Simulation summary

- gas-phase proton-transfer reaction Pt(CH3O)2F4 + CH3OH → Pt(CH3O)3F3 + HF: PBE0-D3(BJ)//ωB97X-D3(BJ) (remark: the same calculation in ωB97M-V missed its lab check on transition metals' reaction enthalpies; strong spin-orbit coupling is left out) enthalpy change from reactants to products at 298 K -35.0 kJ/mol
- gas-phase proton-transfer reaction ScBr3 + CH3CH2OH → Sc(CH3CH2O)Br2 + HBr: r²SCAN-D4//ωB97X-D3(BJ) (remark: the same calculation in ωB97M-V missed its lab check on transition metals' reaction enthalpies) enthalpy change from reactants to products at 298 K 7.0 kJ/mol
- the gas-phase ligand exchange SiHI2CH2CH3 + Zn(C2H5)2 → SiI2(CH2CH3)2 + ZnH(C2H5): ωB97M-V//ωB97X-D3(BJ) (remark: not checked against measurements) enthalpy change from reactants to products at 298 K -46.4 kJ/mol, Gibbs free energy of reaction at 100 °C and 1 bar -37.6 kJ/mol, Gibbs free energy of reaction at 200 °C and 1 bar -35.7 kJ/mol, Gibbs free energy of reaction at 300 °C and 1 bar -33.9 kJ/mol, Gibbs free energy of reaction at 400 °C and 1 bar -32.2 kJ/mol
- the gas-phase insertion HfF4 + SiF2 → Hf(SiF3)F3: ωB97M-V//ωB97X-D3(BJ) (remark: this method missed its lab check on transition metals' reaction enthalpies; a species has a lower isomer) enthalpy change from reactants to products at 298 K -45.2 kJ/mol, Gibbs free energy of reaction at 100 °C and 1 bar 12.2 kJ/mol, Gibbs free energy of reaction at 200 °C and 1 bar 28.6 kJ/mol, Gibbs free energy of reaction at 300 °C and 1 bar 45.1 kJ/mol, Gibbs free energy of reaction at 400 °C and 1 bar 61.6 kJ/mol
- the gas-phase ligand exchange Ir(CH3)F5 + Al(CH3)3 → Ir(CH3)2F4 + Al(CH3)2F: r²SCAN-D4//ωB97X-D3(BJ) (remark: not checked against measurements; strong spin-orbit coupling is left out) enthalpy change from reactants to products at 298 K -241.9 kJ/mol
- gas-phase proton-transfer reaction SiCl3CH3 + HCl → SiCl4 + CH4: ωB97M-V//ωB97X-D3(BJ) enthalpy change from reactants to products at 298 K -69.5 kJ/mol, Gibbs free energy of reaction at 100 °C and 1 bar -62.8 kJ/mol, Gibbs free energy of reaction at 200 °C and 1 bar -60.7 kJ/mol, Gibbs free energy of reaction at 300 °C and 1 bar -58.4 kJ/mol, Gibbs free energy of reaction at 400 °C and 1 bar -55.9 kJ/mol
- gas-phase reaction Ru(C2H5)Cp(CO)2 + Si(NH2)(OSiH3)3 → Ru(NHSi(OSiH3)3)Cp(CO)2 + C2H6, second reactant: a molecular model of an amino group on oxide; surface modeled: silicon oxynitride: PBE0-D3(BJ)//ωB97X-D3(BJ) (remark: not checked against measurements) enthalpy change from reactants to products at 298 K -4.2 kJ/mol
- the gas-phase protolysis WH3(O)F + H2 → WH4(O) + HF: CCSD(T)//ωB97X-D3(BJ) (remark: the same calculation in ωB97M-V missed its lab check on transition metals' reaction enthalpies) enthalpy change from reactants to products at 298 K 184.1 kJ/mol
- the gas-phase ligand exchange RhHCl2 + SiH4 → RhH2Cl + SiH3Cl: r²SCAN-D4//ωB97X-D3(BJ) (remark: not checked against measurements) enthalpy change from reactants to products at 298 K -35.5 kJ/mol
- gas-phase proton-transfer reaction Zr(NH2)2Cl2 + NH3 → Zr(NH2)3Cl + HCl: CCSD(T)//ωB97X-D3(BJ) (remark: the same calculation in ωB97M-V missed its lab check on transition metals' reaction enthalpies) enthalpy change from reactants to products at 298 K 92.8 kJ/mol
- gas-phase insertion pathway from ScBr3 + SiF2 to Sc(SiBrF2)Br2: PW6B95-D3(BJ)//ωB97X-D3(BJ) (remark: the same calculation in ωB97M-V missed its lab check on transition metals' reaction enthalpies; a species has a lower isomer; the bond is only partly broken in the product) enthalpy change from reactants to products at 298 K -80.2 kJ/mol
- gas-phase silylation Ni(tmeda)Cl2 + SiH4 → Ni(tmeda)(SiH3)Cl + HCl, tmeda: tetramethylethylenediamine: PBE0-D3(BJ)//ωB97X-D3(BJ) (remark: not checked against measurements) enthalpy change from reactants to products at 298 K 133.2 kJ/mol
- gas-phase formation of YHCl2 and Al(CH3)2Cl from YCl3 and AlH(CH3)2 via ligand exchange: PBE0-D3(BJ)//ωB97X-D3(BJ) (remark: not checked against measurements) enthalpy change from reactants to products at 298 K 59.8 kJ/mol
- gas-phase protolysis Pt(CH3)2(cod) + H2O2 → Pt(CH3)(OOH)(cod) + CH4, cod: 1,5-cyclooctadiene: ωB97M-V//ωB97X-D3(BJ) (remark: this method missed its lab check on transition metals' reaction enthalpies) enthalpy change from reactants to products at 298 K -49.5 kJ/mol, Gibbs free energy of reaction at 100 °C and 1 bar -41.0 kJ/mol, Gibbs free energy of reaction at 200 °C and 1 bar -38.6 kJ/mol, Gibbs free energy of reaction at 300 °C and 1 bar -36.0 kJ/mol, Gibbs free energy of reaction at 400 °C and 1 bar -33.5 kJ/mol
- the gas-phase ligand exchange VCl4 + SiH2Cl2 → VHCl3 + SiHCl3: PW6B95-D3(BJ)//ωB97X-D3(BJ) (remark: not checked against measurements) enthalpy change from reactants to products at 298 K 40.9 kJ/mol
- gas-phase proton-transfer reaction AlH(CH3)Cl + H2 → AlH2Cl + CH4: CCSD(T)//ωB97X-D3(BJ) enthalpy change from reactants to products at 298 K -9.1 kJ/mol
- gas-phase reaction CF2C(OH)CHC(CF3)OH → CF2CCHC(CF3)O + H2O: rev-vdW-DF2//PBE0-D3(BJ) (remark: not checked against measurements) molar enthalpy of reaction at 298 K 117.9 kJ/mol
- gas-phase formation of RhHF5 and GeH3F from RhF6 and GeH4 via ligand exchange: ωB97M-V//ωB97X-D3(BJ) (remark: not checked against measurements; a species has a lower, rearranged form) enthalpy change from reactants to products at 298 K -127.3 kJ/mol, Gibbs free energy of reaction at 100 °C and 1 bar -148.0 kJ/mol, Gibbs free energy of reaction at 200 °C and 1 bar -153.2 kJ/mol, Gibbs free energy of reaction at 300 °C and 1 bar -158.4 kJ/mol, Gibbs free energy of reaction at 400 °C and 1 bar -163.5 kJ/mol
- gas-phase abstraction Hf(N(CH3)2)4 + OH → Hf(CH3NCH2)(N(CH3)2)3 + H2O: r²SCAN-D4//ωB97X-D3(BJ) (remark: the same calculation in ωB97M-V missed its lab check on transition metals' reaction enthalpies) enthalpy change from reactants to products at 298 K -123.6 kJ/mol
- gas-phase oxidative addition Ru(Me-amd)2(CO) + CH4 → RuH(Me-amd)2(CH3)(CO), Me-amd: N,N'-dimethylacetamidinate: PW6B95-D3(BJ)//ωB97X-D3(BJ) (remark: the same calculation in ωB97M-V missed its lab check on transition metals' reaction enthalpies; a species has a lower, rearranged form; the path may end in a higher isomer of the product) enthalpy change from reactants to products at 298 K 90.6 kJ/mol
- the gas-phase reaction Al(CH3CH(CH3)O)(CH3)2 + SiF(OSiH3)3 → Al(CH3CH(CH3)O)(CH3)F + Si(CH3)(OSiH3)3, second reactant: a molecular model of a fluoride; surface modeled: silica: PW6B95-D3(BJ)//ωB97X-D3(BJ) (remark: not checked against measurements) enthalpy change from reactants to products at 298 K -49.9 kJ/mol
- gas-phase formation of Mo(C2H5)2Cl2 and Zn(C2H5)Cl from Mo(C2H5)Cl3 and Zn(C2H5)2 via ligand exchange: PBE0-D3(BJ)//ωB97X-D3(BJ) (remark: not checked against measurements) enthalpy change from reactants to products at 298 K -43.7 kJ/mol
- the gas-phase ligand exchange TaCp(CO)4 + Al(CH3)3 → Ta(CH3)(CO)4 + Al(CH3)2Cp: PBE0-D3(BJ)//ωB97X-D3(BJ) (remark: not checked against measurements) enthalpy change from reactants to products at 298 K 220.7 kJ/mol
- gas-phase protolysis Ru(MeCp)2 + HI → Ru(MeCp)I + MeCpH, MeCpH: 1-methylcyclopentadiene: ωB97M-V//ωB97X-D3(BJ) (remark: this method missed its lab check on transition metals' reaction enthalpies) enthalpy change from reactants to products at 298 K 173.6 kJ/mol, Gibbs free energy of reaction at 100 °C and 1 bar 145.8 kJ/mol, Gibbs free energy of reaction at 200 °C and 1 bar 139.0 kJ/mol, Gibbs free energy of reaction at 300 °C and 1 bar 132.3 kJ/mol, Gibbs free energy of reaction at 400 °C and 1 bar 125.9 kJ/mol